crystal, space group, case, method, remark, result
gaseous ClO2, -, name: chlorine dioxide, ωB97M-V//ωB97X-D3(BJ), -, ΔE for cation relaxation from the neutral equilibrium structure -0.29 eV; ΔE for anion relaxation from the neutral equilibrium structure -0.39 eV
reaction Ru(CH2CHCHCH2)(CO)3(g) + 11 O3(g) → Ru(s) + 4 CO2(g) + 3 CO(g) + 11 O2(g) + 3 H2O(g), -, -, optB88-vdW//rev-vdW-DF2, "this method missed its lab check, putting depositions too far uphill", reaction energy from total electronic energies -35.77 eV; Gibbs free energy of reaction at 200 °C and 1 bar partial pressure of each gas -41.89 eV; Gibbs free energy of reaction at 300 °C and 1 bar partial pressure of each gas -43.17 eV; Gibbs free energy of reaction at 400 °C and 1 bar partial pressure of each gas -44.42 eV
"W (110), bare", -, "reaction [C2H5S]* + Hf(NMe2)4 → NMe2* + [C2H5S]Hf(NMe2)3 (Hf(NMe2)4 = tetrakis(dimethylamido)hafnium) at a full inhibitor layer of diethyl sulfide (bound by Et2S → C2H5S* + C2H5*; 2.7 per nm²), A = 1.48 nm², P = 10 Pa", transition-state theory on r2SCAN+rVV10, "not checked against measurements; from a constrained structure, not a true saddle; the constraint may raise the top; with estimated vibrations", "common logarithm of the net per-site reaction rate in s⁻¹ at 150 °C, competition from other reactions ignored -23.8; common logarithm of the net per-site reaction rate in s⁻¹ at 250 °C, competition from other reactions ignored -20.5; common logarithm of the net per-site reaction rate in s⁻¹ at 350 °C, competition from other reactions ignored -18.3"
"Sn adatom on a free-standing 1T-ZrS2 monolayer with a nearest-neighbour S divacancy across the layer, one vacancy in the top and one in the bottom face", -, -, HSE06+rVV10 on r2SCAN+rVV10 geometries, not checked against measurements; may not be converged; the empty opening is metastable; assumes that the spin changes freely, cross-layer diffusion barrier starting at the landing site 0.24 eV
neutral O atom interacting with a neutral La atom in vacuum, -, "lowest-energy state found, classical scattering from the repulsive branch, as a function of c.m. collision energy", scalar-relativistic LDA, not checked against measurements; the basis may hold a barely bound electron too tightly, σMT(E = 3000 eV) 0.428 Å²
WSi2, I4/mmm, "free-standing 0.46 nm diameter [100] nanowire, 4 atoms per repeat, as W2Si2", r²SCAN, "the relaxation wasn't fully converged; magnetic here, unlike the bulk, perhaps spuriously", average change in bond distances from the unrelaxed bulk cut to the optimized geometry 2.6 %; max. NW cross-sectional width (nucleus to nucleus) 3.4 Å
"initially bare wurtzite ZnO(10-10), after replacing 3.0 O per nm² by 2 Br each", -, 1.34 nm² cell, HSE06//r2SCAN+rVV10, "a rebuilt layer, which a real surface needn't reach", "ΔV_vac relative to the unmodified surface, referenced to the bulk-like potential in the slab interior 0.72 eV"
aqueous cleavage of the Si-Si bond of SiH(OH)-SiH2 in the ring SiH(OH)(SiH2)4 (a cluster model of amorphous silicon) by HF, -, "explicit solvation by 3 further H2O, 1 mol dm⁻³ etchant, by an associative mechanism", PBE0-D3(BJ)/SMD//B3LYP-D4, "this method missed its lab check; in ωB97M-V/SMD it lies below a neighboring minimum, so is no barrier from that side", free energy of the third activated complex (H transfer) relative to the sum of the individual reactant free energies at 25 °C 52.2 kJ/mol